Within r2SCAN+rVV10, a (110) superlattice composed of the perovskites BaTiO<sub>3</sub> and BaZrO<sub>3</sub> (2 and 2 cation planes in turn, stress-free, space group Pma2) (remark: not checked against measurements) is found to have a normalized projection of the VBM onto O atoms of 0.99, a normalised weight w_Ti at the conduction band edge of 0.81 and a normalised weight w_Zr at the conduction band edge of 0.13.

An O atom (bonded to 3 Ga; 3.85 Å from the defect) at an O vacancy (charge +2; the missing O was bonded to 2 Ga and 1 Zn; nearest metals Zn at 1.7 Å, Ga at 2.2 Å, Ga at 2.6 Å, Ga at 3.1 Å and Zn at 3.1 Å) in amorphous Ga-Zn oxide (Ga:Zn = 2:1) was studied in r²SCAN (remark: such values missed their lab check; a learned potential made the glass; includes a lasting rearrangement of the glass), where its ¹⁷O quadrupole coupling C_Q (eQV_zz/h) equals 5.88 MHz and its EFG asymmetry parameter η equals 0.44.

Within LDA, a bilayer of GaSe-type GaInS2 (S-Ga-In-S from the bottom) on SnSe2 sliding from AbC AccA to AbC BaaB stacking (sites lettered from the bottom, anions in capitals, strained to a common lattice) (remark: not checked against measurements; the LDA lacks long-range dispersion) is found to have an interlayer binding energy (in AbC AccA stacking) of 9.77 meV/Å².

3C-SiC (F-43m) with Be on 3.12% of the C sites (1.5×10²¹ cm⁻³) (periodic array of neutral dopants, at the undoped r2SCAN lattice, site symmetry -42m, no spin-orbit coupling) was studied in HSE06 on r2SCAN geometries (remark: not checked against measurements; another form is close in energy, and other methods may prefer it; the valence band edge is ill-defined), where its energy shift on doping of the lowest component of the split valence band maximum in the majority-spin channel equals -0.329 eV, its majority-spin VB edge spectral weight in the lowest split component equals 61 %, its doping-induced valence-band-edge shift ΔE<sub>v</sub> for the second-lowest split component (majority spin) equals 0.778 eV and its spectral weight of the 2nd-lowest sublevel of the split VB edge for majority spin equals 37 %.

a near-interface V_Si in the Hf<sub>0.5</sub>Zr<sub>0.5</sub>O<sub>2</sub>/SiO<sub>2</sub>/Si(001) gate stack (1.7 Å into the Si from interface 1, the upper (001) face of Si against SiO2, at a site bonded to 4 Si) was studied in HSE (remark: one site in one model; shallow levels aren't counted; includes a wider rearrangement of the stack), where its stable defect charge state q from VBM to CBM of Si equals 0.00 e.

An In atom (bonded to 6 O; 3.50 Å from the defect) at interstitial H (charge +1; as a hydroxyl; nearest metals In at 2.5 Å, Ga at 2.6 Å, Zn at 2.6 Å, In at 2.6 Å and In at 2.7 Å) in amorphous multicomponent oxide with In, Ga and Zn cations in a mole ratio of 3:1:1 was studied in LAK on r2SCAN geometries (remark: such values missed their lab check, which had only other elements; a learned potential made the glass), where its ¹¹⁵In quadrupole coupling C_Q (eQV_zz/h) equals 273 MHz.

Within r²SCAN, a defect pair of a C antisite on the Si site and a C antisite on the Si site in zincblende SiC (3C polytype, charge +2, Cs symmetry, local vibrational mode: the 2nd highest of 6) (remark: the structure may be metastable in r2SCAN; may lie within the host's longitudinal optical band) is found to have a Δω<sub>harm</sub> (¹²C→¹³C at both defect C atoms) of -20.5 cm⁻¹.

Within r2SCAN+rVV10, (Be, Sn) co-doped layered hexagonal AlN with 16.7% Be and 16.7% Sn on the cation sites, layers held flat (stress-free, one quasi-random Al32Be8Sn8N48 cell) is found to have a mean net Bader charge of Al of 2.52 e, a mean net Bader charge of Be of 1.74 e, a mean net Bader charge of Sn of 2.15 e and a mean net Bader charge of N of -2.33 e.

The band of the antisymmetric Hf-Cl stretch of Cl bonded to Hf (one mode per cell) at the reacting site after the step Hf-O-H* + HfCl4 → Hf-O-HfCl3* + HCl (earlier: HfCl4 binds at O-H and loses Cl as HCl, then H2O replaces the grafted group's Cl with OH, releasing HCl (three times)) on SiO<sub>2</sub>(101) (α-cristobalite, 4.9 single silanols/nm²) (1.6 nm² cell) was studied in rev-vdW-DF2 (remark: not checked against measurements; the product may have lower forms; less sure, as it couples to atoms that were held), where its integrated IR absorption intensity per cell, polarised along the surface normal equals 0.0 km/mol.

the reaction Zr(CH3CH(CH2)CH3)Cl3* + H* → ZrCl3* + CH3CH(CH3)CH3* on Al-terminated D023-ZrAl3(110) was studied in r2SCAN+rVV10//rev-vdW-DF2 (remark: this method puts whole depositions too far uphill), where its energy change of the surface reaction, each species adsorbed on its own equals 0.31 eV.

Within HISS, a Si dangling bond (backed by two O and one Si) with added S near the interface of SiO2 on Si(110) (1.4 Å into the amorphous SiO2 from interface 1) (remark: one site in one model; the site was built around H, so may be tight; a lower structure may be missing; the passivant also bonds to other atoms; not checked against measurements) is found to have a passivation reaction energy (negative if exothermic) exchanging atoms with orthorhombic S8 (Fermi level at mid-gap of Si) of -0.88 eV and a H<sub>2</sub>S-based passivation reaction energy with H<sub>2</sub> by-product (negative if exothermic), Fermi energy at mid-gap of silicon of -0.38 eV.

the gas-phase dissociative ionization e⁻ + SePh2 → SePh + Ph⁺ + 2 e⁻ was studied in PBE0-D3(BJ)//ωB97X-D3(BJ) (remark: not checked against measurements), where its thermochemical threshold at 0 K equals 11.25 eV.

A C atom (in a molecule with no bond to the surface; bonded to 2 H and 2 C) of intact adsorbed EtCOOH on hydroxylated α-Al<sub>2</sub>O<sub>3</sub>(0001) slab carrying 15.3 bridging OH groups per square nanometer of surface (coverage 0.73 per nm²) was studied in HSE06 ΔSCF on r2SCAN+rVV10 geometries (remark: not checked against measurements), where its core-level C 1s binding-energy shift (relative to C bonded to 2 H and 2 C in gaseous EtCOOH) equals -1.10 eV.

An O atom (neighbours Ga at 1.83 Å (which has 4 O), Zn at 1.97 Å (4 O), Zn at 2.07 Å (4 O), Zn at 2.31 Å (4 O)) in amorphous gallium zinc oxide with an atomic Ga:Zn ratio of 1:1 (defect-free, quenched sample 3, 1 eV broadening, energy scale calibrated to ZnO's measured peak) was studied in r2SCAN with half a core hole (remark: not checked against measurements; a learned potential made the glass), where its X-ray absorption cross section at the single peak of the oxygen K edge equals 1.71 Mb.

V_O containing one H in amorphous In_1Sn_1Zn_1O_x (mean over sites) was studied in r2SCAN + transition-state theory (remark: a learned potential made the glass; not checked against measurements; in r2SCAN it would probably ionise first at some sites), where its log10 of the hop rate (s⁻¹) for the lowest-barrier jump of metal-bound H to form a hydroxyl, charge state +1, 100 °C equals -0.9, its log10 of the hop rate (s⁻¹) for the lowest-barrier jump of metal-bound H to form a hydroxyl, charge state +1, 250 °C equals 3.1 and its log10 of the hop rate (s⁻¹) for the lowest-barrier jump of metal-bound H to form a hydroxyl, charge state +1, 400 °C equals 5.4.

Within LAK on r2SCAN geometries, an O atom (bonded to 3 In and 1 Zn; 3.52 Å from the defect) at an O vacancy with one H 2.6 Å away (charge -1; as H on metal; the missing O was bonded to 3 In; the metals nearest to the vacant site are In at 1.9 Å, In at 2.2 Å, In at 2.3 Å, In at 2.9 Å and Zn at 3.2 Å) in amorphous multicomponent oxide with In, Ga and Zn cations in a mole ratio of 10:1:1 (remark: such values missed their lab check; a learned potential made the glass; it may ionize in a larger cell; metals trap two of the electrons, and in HSE06 such forms are almost never as stable as charge +1) is found to have a ¹⁷O quadrupole coupling C_Q (eQV_zz/h) of -2.44 MHz.

Within RPBE//rev-vdW-DF2, the reaction Ru(CH2CHCHCH2)(PhEt)* → Ru(PhEt)* + CH2CHCHCH2* on Ru(10-15) precovered with 11.8 H per nm² (1.69 nm² cell, PhEt: ethylbenzene) (remark: an adsorbate's ring lies on the surface, and has nearly left its metal) is found to have a forward barrier E<sub>a</sub>,fwd, referenced to the adsorbed reactant of 0.33 eV.

wurtzite Zn0.67Mg0.33O with S on 8.33% of the anion sites (stress-free, one quasi-random Zn32Mg16O44S4 cell, single domain) was studied in HSE (remark: not checked against measurements), where its elastic modulus C11 equals 196 GPa, its elastic modulus C12 equals 105 GPa, its elastic modulus C13 equals 92 GPa, its elastic modulus C33 equals 192 GPa and its elastic modulus C44 equals 45 GPa.

Nb on Zr's site next to a vacancy of O in monoclinic ZrO2 (P21/c) (charge +2, spin 1/2, on the O site with 3 Zr at a mean 2.09 Å, about C1 symmetry, nucleus: Zr with 6 O at 2.04 to 2.24 Å, 3.57 Å from the atom with the most spin) was studied in DD-PBE0 on HSE06 geometries (remark: not checked against measurements), where its ⁹¹Zr nuclear quadrupole coupling constant (NQCC) equals -49.2 MHz.

Within optB88-vdW//rev-vdW-DF2, Al(CH3CH(CH2)CH3)I2 adsorbed on Al/Cu-terminated θ-CuAl2(101) (remark: the same calculation in rev-vdW-DF2 missed its lab check on binding energies; some starts fell apart, so it may be short-lived) is found to have a G<sub>ads</sub> (harmonic), 10 Pa, 200 °C of -0.58 eV, a G<sub>ads</sub> (harmonic), 10 Pa, 300 °C of -0.30 eV and a G<sub>ads</sub> (harmonic), 10 Pa, 400 °C of -0.02 eV.

An O atom (bonded to 3 In and 1 Ga; 2.53 Å from the defect) at an O vacancy holding one H (charge +1; as H on metal; the missing O was bonded to 2 In, 1 Ga and 1 Zn; nearest metals Ga at 1.6 Å, Zn at 2.1 Å, In at 2.4 Å, In at 2.5 Å and Ga at 3.2 Å) in amorphous In-Ga-Zn oxide (In:Ga:Zn = 4:1:1) was studied in LAK on r2SCAN geometries (remark: such values missed their lab check; a learned potential made the glass), where its ¹⁷O quadrupole coupling C_Q (eQV_zz/h) equals 2.07 MHz.

Within HISS, Os on Ga's site in zinc-blende GaAs (F-43m) (net spin 0 μB at charge +1 and 1 μB at charge 0) (remark: such values missed their lab check) is found to have a Franck–Condon relaxation energy in charge state +1 after a vertical transition from charge state 0 of 0.18 eV, a mean number of phonons emitted (Huang–Rhys factor) on relaxing in charge state +1 from the charge 0 geometry of 12, a ħω_eff, charge state q = +1, along the +1/0 configuration coordinate of 14 meV, a Franck–Condon relaxation energy in charge state 0 after a vertical transition from charge state +1 of 0.18 eV, a mean number of phonons emitted (Huang–Rhys factor) on relaxing in charge state 0 from the charge +1 geometry of 12 and a ħω_eff, charge state q = 0, along the +1/0 configuration coordinate of 15 meV.

Within r2SCAN+rVV10, an individual Os atom on the (110) surface of Mo (remark: this method missed its lab check on barriers) is found to have a surface migration energy by the hopping mechanism, easiest direction of 0.848 eV.

A defect pair of a Mg substitutional on Ga and a Ga-site vacancy in wurtzite GaN (net spin 0 μB at charge 0 and 1 μB at charge -1, in a metastable form at charge -1) was studied in DD-r2SCAN (remark: a lower electronic state was found; such values missed their lab check), where its free-to-bound emission linewidth at 0 K (hole capture in charge state -1) equals 0.49 eV.

Within HSE06-D3(BJ)//r2SCAN+rVV10, the ligand transfer F* + HBr → Br* + HF, which hands Br to a top La atom (originally bonded to 9 F) on LaF3(0001) (1.33 nm² cell) (remark: not checked against measurements) is found to have an energy of the lowest-energy bound state located relative to the separated reactants of -1.21 eV and a ΔE (most strongly bound state found → separated products) of 0.79 eV.

Within HSE06-D3(BJ)//r2SCAN+rVV10, the reaction Hf(OH)* + 3 Cl* → Hf vacancy + HfCl3(OH)(g) at a top Hf atom (originally bonded to 4 O and 3 Cl) on HfO<sub>2</sub>(-111) (monoclinic, chlorinated surface, 9.2 Cl/nm²) (1.31 nm² cell) (remark: not checked against measurements; a state may be metastable; includes the strain of a crowded layer; may include a rearrangement of the surface) is found to have an energy required for desorption of the etch product of 3.07 eV.

Within HISS, substitutional N on the O site near the interface of Al<sub>2</sub>O<sub>3</sub> on GaN(0001) (2.7 Å into the amorphous Al2O3 from interface 1, the Ga face, (0001), of GaN against Al2O3, at a site bonded to 3 Al, Fermi level at the VBM of GaN, against N2 molecules and O2 molecules) (remark: one site in one model; not checked against measurements) is found to have a defect formation energy in charge state 0 of 5.00 eV and a defect formation energy in charge state -1 of 6.99 eV.

SnO (P4/nmm) (litharge structure, in tension along [001], other stresses relaxed) was studied in rev-vdW-DF2 (remark: not checked against measurements), where its engineering tensile strain at peak stress equals 15 %.

cubic BN (F-43m) doped with Mg on 3.12% of the B sites (2.7×10²¹ cm⁻³) (periodic array of neutral dopants, at the undoped r2SCAN lattice, no spin-orbit coupling) was studied in TASK on r2SCAN geometries (remark: not checked against measurements; its carriers are neither clearly free nor bound; the valence band edge is ill-defined), where its energy shift on doping of the lowest component of the split valence band maximum in the minority-spin channel equals -0.685 eV, its minority-spin spectral weight of the lowest VBM sublevel equals 24 %, its doping-induced valence-band-edge shift ΔE<sub>v</sub> for the second-lowest split component (minority spin) equals 0.328 eV and its spectral weight of the next-to-lowest minority-spin level formed by the splitting of the top of the valence band equals 73 %.

A defect pair of As at a substitutional site and N at a substitutional site in C (Fd-3m) (charge +1, spin 1/2, about Cs symmetry, nucleus: C with 4 C at 1.49 to 1.55 Å, 1.49 Å from the atom with the most spin) was studied in DD-PBE0 on HSE06 geometries, where its isotropic ¹³C hyperfine coupling constant equals -14.8 MHz, its dipolar part of the ¹³C hyperfine interaction, (A∥ − A<sub>iso</sub>)/2 equals 0.80 MHz and its spin density integrated over the atom's Voronoi cell equals -0.006 electrons.

Within PBE0-D3(BJ) on r2SCAN+rVV10 geometries, the reaction Se-Se + HCl → Se-Cl + H-Se of one molecule with one Se-Se bond in GeSe<sub>2</sub> in non-crystalline form (at one 2.34 Å bond picked for a low transition state and for a low product, with the attacked Se bonded to 1 Se and 1 Ge, and the leaving Se to 1 Se and 1 Ge at an angle of 101° to the bond) (remark: barely checked against measurements; a learned potential made the glass; other bonds change too; probably about 0.2 eV too low, to judge by coupled cluster on molecules; the highest of 2 saddles; the attacked bond doesn't fully break) is found to have an E<sub>act</sub> with respect to the molecule's most favorable state next to the bond of 1.55 eV.

The band of the Ge-H stretch of GeH bonded to Ge and two Si (one mode per cell) at the reacting site after the step Ge2H6(g) → Ge2H5* + H* (at the two atoms of one dimer (bare Ge and bare Ge)) on Si(001)-2×1 with adsorbed H on all spectator sites (2.4 nm² cell) was studied in rev-vdW-DF2 (remark: the product may have lower forms), where its mean bond distance of the stretching bonds equals 1.554 Å.